Computed values

formula, space group, system, theory, calculated bandgap energy [eV]
orthorhombic Al2P4N3As3, Amm2, with the lattice vectors of Al2B4N3As3, HSE06+D3(BJ), 0.0
SnS2O8, C2/m, at 3 GPa, GLLB-SC, 5.6